A neutral F interstitial in NiSi3P4 in I-42m (32-atom cell) was studied in DFT-r2SCAN, where its largest shift of a host atom equals 1.279 Å.
Within PBE+D3(BJ), a neutral F interstitial in Se in P3121 (27-atom cell) is found to have a largest shift of a host atom of 0.396 Å.
Within DFT-PBEsol, a neutral O interstitial in ZnGeN2 in R3m (under -0.8% of biaxial strain in the (0001) plane (on the ordered crystal's own axes), 28-atom cell) is found to have a largest shift of a host atom of 0.566 Å.
Within DFT-PBE, O$_{\mathrm{i}}^{0}$ in Zn$_2$SnGeO$_6$ in R3 (40-atom cell) is found to have a largest shift of a host atom of 0.642 Å.
Within DFT-PBE, Ge$_{\mathrm{i}}^{0}$ in Ge$_3$Si in R$\bar{3}$m (32-atom cell) is found to have a largest shift of a host atom of 1.486 Å.
Within DFT-PBE, a neutral O interstitial in NiAs-type PtSn in P63/mmc (32-atom cell) is found to have a largest shift of a host atom of 0.433 Å.
Within DFT-PBEsol, La$_{\mathrm{i}}^{0}$ in La$_2$LuYO$_6$ in Pm (30-atom cell) is found to have a largest shift of a host atom of 0.735 Å.
K$_{\mathrm{i}}^{0}$ in K$_2$MnPI in Ima2 (30-atom cell) was studied in DFT-PBE (remark: not the ground state), where its largest shift of a host atom equals 2.640 Å.
A neutral C interstitial in SnGe in Fmmm (under +3% of biaxial strain in the (001) plane, 36-atom cell) was studied in DFT-PBE, where its largest shift of a host atom equals 0.669 Å.
Within DFT-r2SCAN, O$_{\mathrm{i}}^{0}$ in IrCuAl$_4$ in I422 (24-atom cell) is found to have a largest shift of a host atom of 0.146 Å.
Within DFT-PBEsol, Li$_{\mathrm{i}}^{0}$ in zinc blende indium(III) phosphide (32-atom cell) is found to have a largest shift of a host atom of 0.071 Å.
H$_{\mathrm{i}}^{0}$ in MgCdZnO$_3$ in Cm (36-atom cell) was studied in DFT-PBEsol, where its largest shift of a host atom equals 0.396 Å.
Within rev-vdW-DF2, a neutral Cu interstitial in WMoTe4 in P-6m2 (24-atom cell) is found to have a largest shift of a host atom of 0.263 Å.
Ge$_{\mathrm{Si}}^{0}$ in GeSi$_2$C$_2$Sn in I$\bar{4}$m2 (30-atom cell) was studied in DFT-r2SCAN, where its largest shift of a host atom equals 0.094 Å.
Within DFT-r2SCAN, H$_{\mathrm{i}}^{0}$ in zinc tin nitride in R3m (28-atom cell) is found to have a largest shift of a host atom of 0.645 Å.
Within DFT-PBEsol, Hf$_{\mathrm{i}}^{0}$ in HfAgGe in I4/mmm (30-atom cell) is found to have a largest shift of a host atom of 3.353 Å.
Within DFT-PBEsol, O$_{\mathrm{i}}^{0}$ in Al$_3$GaN$_4$ in Pm$\bar{3}$m (32-atom cell) is found to have a largest shift of a host atom of 0.637 Å.
Within DFT-PBEsol, a neutral In interstitial in zinc-blende InSb in F-43m (32-atom cell) is found to have a largest shift of a host atom of 0.223 Å.
F$_{\mathrm{i}}^{0}$ in Mo$_2$S$_3$Se in P3m1 (24-atom cell) was studied in PBE+D3(BJ), where its largest shift of a host atom equals 0.199 Å.
Within DFT-r2SCAN, C$_{\mathrm{i}}^{0}$ in Nb$_5$C$_2$N$_3$ in Cm (30-atom cell) is found to have a largest shift of a host atom of 0.159 Å.
Within DFT-r2SCAN, V$_{\mathrm{O}}^{0}$ (site 2 of 8) in SnSi$_2$GeO$_8$ in P1 (24-atom cell) is found to have a largest shift of a host atom of 0.449 Å.
A neutral V interstitial in MoVS4 in P-6m2 (24-atom cell) was studied in PBE+D3(BJ), where its largest shift of a host atom equals 0.118 Å.
Within DFT-PBE, O$_{\mathrm{i}}^{0}$ in Hf$_3$TaNb$_2$C$_6$ in P$\bar{3}$m1 (36-atom cell) is found to have a largest shift of a host atom of 0.300 Å.
Within DFT-r2SCAN, H$_{\mathrm{i}}^{0}$ in Mg$_3$ZnIn$_2$ in P$\bar{6}$2m (36-atom cell) is found to have a largest shift of a host atom of 0.227 Å.